Task: estimate the r2SCAN+D3(BJ) result for NaKCs2OI2 [Immm] (remark: doubtful).
Answer: harmonic mean of the directional hole effective masses 3.143 m₀

Task: estimate the AM05 result for Rb4IBr3F4 [Amm2].
Answer: harmonic mean of the directional hole effective masses 2.090 m₀

Task: estimate the r2SCAN+rVV10 result for MnLiCl6 [C2/m] (remark: doubtful).
Answer: harmonic mean of the directional hole effective masses 2.035 m₀

Task: estimate the r2SCAN+D4 result for CuHg2AlS4 [I-4].
Answer: harmonic mean of the directional hole effective masses 0.311 m₀